KMnF3 (Pnma): calculated and measured properties

Néel temperature. Measurements give 88 K. Calculations give 79 K with r2SCAN+U.